Al4 Ni1 Ru1 [R3̄m] / SCAN / density of states within about 0.2 eV of the Fermi energy 0.534 states/eV per atom
Ge3 Ni2 Pd2 Si1 [Pm], ε_biax = -3% in the (001) plane, all other strains zero / DFT (PBEsol) / density of states within about 0.2 eV of the Fermi energy 0.307 states/eV per atom / E_strained − E_unstrained 31.49 meV/atom / mean in-plane normal stress in the tension-positive convention -12.65 GPa
C2 Si1 Ta1 [R3m], under uniaxial strain of -2.4% in the [11̄00] direction, other dimensions fixed / DFT (PBE) / density of states within about 0.2 eV of the Fermi energy 0.404 states/eV per atom / average vF 3.539 10⁵ m/s / E_strained − E_unstrained 9.591 meV/atom / applied uniaxial stress (σ > 0 for tension) -9.641 GPa
ZrSe2 [Fm-3m] / r2SCAN meta-GGA (remark: doubtful) / density of states within about 0.2 eV of the Fermi energy 0.305 states/eV per atom